{"formula": "AgTlTeF₆", "sg": "P3", "xc": "DFT (r2SCAN)", "calculated direct band gap [eV]": 3.80, "bandgap calculated with spin–orbit coupling (SOC) [eV]": 3.53}
{"formula": "MoYB₃", "sg": "P2₁/m", "xc": "DFT (r2SCAN)", "free-carrier plasma frequency [eV]": 3.39, "RMS Fermi velocity [×10⁵ m/s]": 5.10, "ρ0 × λ [×10⁻¹⁶ Ω m²]": 22.9, "lowest free-carrier plasma energy [eV]": 3.00, "ωp,max [eV]": 3.93, "ρλ along the most favorable axis [×10⁻¹⁶ Ω m²]": 18.0}
{"formula": "MgRh2Cu", "sg": "P4/mmm", "xc": "DFT (r2SCAN)", "site-projected magnetic moment of Rh [μB]": 0.38, "site-projected magnetic moment of Cu [μB]": 0.18}
{"formula": "Pt₃PdCo₂", "sg": "P4/mmm", "xc": "DFT (r2SCAN)", "ΔHf [eV atom⁻¹]": -0.1}
{"formula": "Ac₂O₃", "sg": "P3̄m1", "xc": "DFT (r2SCAN)", "energy separation ΔE to the next valence band [eV]": 0.06}
{"formula": "TaCoBa₂O₆", "sg": "I4/mmm", "xc": "r2SCAN+U", "principal component of the electric field gradient at the barium site [×10²¹ V/m²]": -1.07, "(Vxx − Vyy)/Vzz at the Ba site": 0.00, "Ba NQCC (absolute value) [MHz]": 6.12, "highest NQR transition frequency for Ba [MHz]": 3.06, "principal component of the electric field gradient at the cobalt site [×10²¹ V/m²]": 11.9, "(Vxx − Vyy)/Vzz at the Co site": 0.00}
{"formula": "Sr2PdAu3", "sg": "Pmm2", "xc": "DFT (r2SCAN)", "avg. Bader vol. (Sr) [Å^3]": 18.9, "avg. Bader vol. (Pd) [Å^3]": 25.7, "avg. Bader vol. (Au) [Å^3]": 29.0}
{"formula": "MgCaS₂", "sg": "R3̄m", "xc": "hybrid DFT (HSE06)", "calculated energy gap [eV]": 3.8}
{"formula": "PaNa₅O₅", "sg": "C2/m", "xc": "DFT (r2SCAN)", "conduction-band effective mass along c [mₑ]": 0.64, "electron mass parallel to the b-axis [mₑ]": 0.69, "effective mass of electrons normal to the (100) plane [mₑ]": 0.83}
{"formula": "C₃H₉BF₃P", "sg": "P2₁/m", "xc": "r2SCAN+rVV10", "mean Bader charge on carbon atoms [e]": -0.73, "mean Bader charge on hydrogen atoms [e]": 0.08, "mean Bader charge on boron atoms [e]": 2.23, "mean Bader charge on phosphorus atoms [e]": 1.82, "mean Bader charge on fluorine atoms [e]": -0.87}
{"formula": "Ba4AsPI2", "sg": "P2/m", "xc": "r2SCAN+rVV10", "me* [mₑ]": 0.46}
{"formula": "ZnAg₂Ba₆", "sg": "Fmmm", "xc": "r2SCAN+rVV10", "real part of the dielectric function at 633 nm": -5.1, "imaginary permittivity ε″ at 633 nm": 7.5}
{"formula": "Hg₂PBrCl", "sg": "C2/m", "xc": "r2SCAN+rVV10", "principal component of the electric field gradient at the chlorine site [×10²¹ V/m²]": 13.8, "(Vxx − Vyy)/Vzz at the Cl site": 0.11, "Cl NQCC (absolute value) [MHz]": 27.2, "highest NQR transition frequency for Cl [MHz]": 13.6}
{"formula": "Al₂Ni₄TiHf", "sg": "P6̄m2", "xc": "DFT (r2SCAN)", "Fermi-level DOS projected onto Hf 5d orbitals (per eV per Hf atom)": 0.69, "Fermi-level DOS projected onto Ti 3d orbitals (per eV per Ti atom)": 1.12, "Fermi-level DOS projected onto Ni 3d orbitals (per eV per Ni atom)": 0.38, "Fermi-level DOS projected onto Al 3p orbitals (per eV per Al atom)": 0.57}
{"formula": "Sr2Pt4SnSb3", "sg": "P-4m2", "xc": "DFT (r2SCAN)", "atomic volume [Å³ per atom]": 23}
{"formula": "CoTbSi₃", "sg": "I4mm", "xc": "DFT (r2SCAN)", "n(Tb 5d) per atom summed over filled states": 2.4, "band center ε_5d − EF of occupied Tb states [eV]": -3.65, "n(Co 3d) per atom summed over filled states": 8.1, "band center ε_3d − EF of occupied Co states [eV]": -2.40, "n(Si 3p) per atom summed over filled states": 2.7, "band center ε_3p − EF of occupied Si states [eV]": -4.30}
{"formula": "PtIrRuNi", "sg": "P4mm", "xc": "DFT (r2SCAN)", "site-projected magnetic moment of Ni [μB]": 0.66, "site-projected magnetic moment of Ru [μB]": -0.13, "site-projected magnetic moment of Ir [μB]": 0.13, "site-projected magnetic moment of Pt [μB]": 0.04}
{"formula": "URbOBr₄", "sg": "C2/m", "xc": "r2SCAN+rVV10", "atomic volume [Å³ per atom]": 31}
{"formula": "2H-PbI₂", "measured": "refractive index 2.7, electronic permittivity 5.9 (2H, along c)", "xc": "r2SCAN shifted to the HSE06 gap + SOC", "RI (long-wavelength limit)": 2.58, "optical dielectric constant": 6.66, "optical constant n at 589 nm": 3.01, "optical birefringence (λ → ∞)": 0.091, "Δn(589 nm)": 0.275, "direct absorption onset at α = 1 μm⁻¹ [eV]": 2.11}
{"formula": "Ru₂SmP₂", "sg": "I4/mmm", "xc": "DFT (r2SCAN)", "avg. Bader vol. (Sm) [Å^3]": 16.9, "avg. Bader vol. (Ru) [Å^3]": 15.9, "avg. Bader vol. (P) [Å^3]": 15.6}
{"formula": "Rb₂Se₅", "sg": "P2₁2₁2₁", "xc": "r2SCAN+rVV10 shifted to the HSE06 gap", "a-axis refractive index at 589 nm": 2.96, "real part of the refractive index for E ∥ b at 589 nm": 3.11, "index of refraction along c at a wavelength of 589 nm": 2.97}
{"formula": "MoFeRh2", "sg": "I4/mmm", "xc": "DFT (r2SCAN)", "interband ε2 averaged over 800–2500 nm": 35}
{"formula": "Ir₅MnV₄", "sg": "P4/mmm", "xc": "DFT (r2SCAN)", "K0 [GPa]": 265}
{"formula": "C₅H₂N₄", "sg": "Pca2₁", "xc": "r2SCAN+rVV10", "modulus of rigidity (G) [GPa]": 7.7, "elastic modulus [GPa]": 20.4, "Poisson's ratio ν": 0.32, "ρ_calc [g cm⁻³]": 1.52, "modulus of hydrostatic compression [GPa]": 17.5, "universal elastic anisotropy (AU)": 1.4}